| Formula | Symmetry | Case | experiment | Theory | Remark | Result |
|---|---|---|---|---|---|---|
| SrSnC | Ama2 | - | - | DFT-r2SCAN | - | mass per unit volume 4.77 g/cm3; energy above the convex hull of competing phases 17 meV/atom; cohesive energy per atom 4.74 eV/atom; N(E<sub>F</sub>) 0.25 per eV per atom |
| CuMnS<sub>4</sub> | P2<sub>1</sub>/c | double counting: fixed, bands: r2scan, kelvin: 600 | - | r²SCAN+DMFT at 600 K with a fixed double counting | - | minimum of the magnetic-ion character at the VBM and at the CBM (DMFT, 0 if gapless or if the gap is set by a wide band) 0.00 %; average long-lived magnetic moment of the Mn atoms from DMFT 3.48 μB |
| Be<sub>2</sub>AlPN<sub>4</sub> | Pc | - | - | r²SCAN+rVV10 | - | computed smallest direct gap 5.86 eV |
| Ti<sub>2</sub>AsF | R-3m | - | - | r²SCAN+U | - | average volume per atom 22.9 Å^3/atom |
| K<sub>2</sub>SiP<sub>2</sub> | Ibam | - | - | DFT-r2SCAN | - | formation energy from the elements -0.62 eV/atom |
| Fe<sub>2</sub>GaCrO<sub>6</sub> | Pna2<sub>1</sub> | - | - | r²SCAN+U | - | mass per unit volume 5.23 g/cm3; energy above the convex hull of competing phases 4 meV/atom |
| YCo<sub>3</sub>Ti<sub>2</sub>N<sub>4</sub> | C2/m | - | - | DFT-r2SCAN | the magnetic order is undecided | net spin moment 0.47 μB per atom |
| AlCr<sub>7</sub>O<sub>12</sub> | R-3 | - | - | r²SCAN+U | - | mass per unit volume 5.06 g/cm3; energy above the convex hull of competing phases 6 meV/atom |
| CeCoB<sub>4</sub> | Pbam | - | - | DFT-r2SCAN | - | mass per unit volume 6.71 g/cm3; energy above the convex hull of competing phases 70 meV/atom; cohesive energy per atom 6.10 eV/atom; N(E<sub>F</sub>) 0.22 per eV per atom |
| CaMn<sub>8</sub>O<sub>16</sub> | Pc | - | - | r²SCAN+U | - | mass per unit volume 4.51 g/cm3; energy above the convex hull of competing phases 11 meV/atom |
| Bi<sub>2</sub>ZnFeTe<sub>5</sub> | Pm | - | - | r²SCAN+rVV10 | - | mass per unit volume 6.88 g/cm3; energy above the convex hull of competing phases 38 meV/atom; cohesive energy per atom 2.94 eV/atom |
| ZnW2O5 | P1 | - | - | DFT-r2SCAN | - | net spin moment 0.00 μB per atom |
| ScHfSi | Pmc2<sub>1</sub> | - | - | DFT-r2SCAN | - | mass per unit volume 7.10 g/cm3; energy above the convex hull of competing phases 150 meV/atom; cohesive energy per atom 5.62 eV/atom; N(E<sub>F</sub>) 0.77 per eV per atom |
| CoZn<sub>2</sub>Si | P2<sub>1</sub> | - | - | DFT-r2SCAN | - | mass per unit volume 7.37 g/cm3; energy above the convex hull of competing phases 41 meV/atom; cohesive energy per atom 3.28 eV/atom; N(E<sub>F</sub>) 0.21 per eV per atom |
| Ti3O5 | Cc | - | Ti3O5 (C2/m): formation enthalpy = -2459.4 kJ/mol (298 K) | r²SCAN+U | - | formation energy from the elements -3.22 eV/atom |
| Cd4AsPBr2 | I-42m | - | - | r²SCAN+rVV10 | - | formation energy from the elements -0.44 eV/atom |
| MgBe<sub>2</sub>S<sub>3</sub> | Cc | - | - | DFT-HSE06 | - | computed band gap E<sub>g</sub> 4.11 eV |
| MoCoPt2 | Pmma | - | - | DFT-r2SCAN | the magnetic order is undecided | net spin moment 0.00 μB per atom |
| CuBi | P6<sub>3</sub>/m | - | - | optB86b-vdW | - | mass per unit volume 9.97 g/cm3; energy above the convex hull of competing phases 143 meV/atom; N(E<sub>F</sub>) 0.57 per eV per atom |
| Fe4Ir3Ga | P-6m2 | - | - | DFT-r2SCAN | - | formation energy from the elements -0.08 eV/atom |
| NbCrMnGaC<sub>2</sub> | P-6m2 | double counting: fixed, bands: r2scan, kelvin: 600 | - | r²SCAN+DMFT at 600 K with a fixed double counting, paramagnetic | - | paramagnetic DMFT band gap 0.0 eV; largest long-lived local moment along one axis in paramagnetic DMFT 0.80 μB; maximum root-mean-square z component of the instantaneous local moment in DMFT 2.08 μB |
| Sr<sub>3</sub>Fe<sub>3</sub>N<sub>5</sub> | P-1 | - | - | DFT-r2SCAN | - | average volume per atom 14.8 Å^3/atom |
| Zr<sub>2</sub>S<sub>5</sub> | P2<sub>1</sub>/m | - | Zr2S5 (phase not stated): density = 4.1 g/cm³ | r²SCAN+rVV10 | - | mass per unit volume 3.71 g/cm3; energy above the convex hull of competing phases 3 meV/atom; cohesive energy per atom 5.50 eV/atom |
| Hg<sub>3</sub>(BH<sub>4</sub>)<sub>2</sub>Te<sub>2</sub> | I2<sub>1</sub>3 | - | - | HSE06 with spin-orbit coupling | - | E<sub>g</sub>,dir − E<sub>g</sub> (HSE06+SOC) 0.03 eV; SOC-induced band gap narrowing (HSE06) 0.16 eV |
| Ti2VSiP5 | P212121 | - | - | r²SCAN+rVV10 | - | average volume per atom 13.7 Å^3/atom |
| BAsO<sub>3</sub>Se | P-1 | - | - | r²SCAN+rVV10 | - | net spin moment 0.00 μB per atom |
| Al3CrO6 | R-3 | (0001) surface | - | r²SCAN+U | - | E<sub>vac</sub> − E<sub>VBM</sub> 5.95 eV |
| Mg<sub>3</sub>MnScN<sub>4</sub> | P2/c | - | - | DFT-HSE06 | - | computed smallest direct gap 1.47 eV; mass per unit volume 3.53 g/cm3 |
| NiRh<sub>4</sub>Bi<sub>5</sub> | Cmmm | - | - | r²SCAN+rVV10 | - | formation energy from the elements 0.00 eV/atom |
| ZrMnNi | Amm2 | - | - | DFT-r2SCAN | - | largest atomic magnetic moment 3.29 μB; magnetisation μ<sub>0M</sub> 0.66 T; magnitude of the spin polarisation of the Fermi-level density of states 12 %; energy of the lowest non-ferromagnetic order relative to the ferromagnetic state 22 meV per magnetic atom |
| NaInGeAs | R-3m | - | - | r²SCAN+rVV10 | - | mass per unit volume 4.71 g/cm3; energy above the convex hull of competing phases 56 meV/atom; cohesive energy per atom 3.02 eV/atom; N(E<sub>F</sub>) 0.02 per eV per atom |
| Rh2O3(II)-type Fe<sub>2</sub>O<sub>3</sub> | Pbcn | - | - | r²SCAN+U | - | largest altermagnetic splitting between spin-up and spin-down bands 0.27 eV; average altermagnetic spin splitting 0.047 eV; E(lowest non-altermagnetic order) − E(lowest altermagnetic order) 32.2 meV per magnetic atom |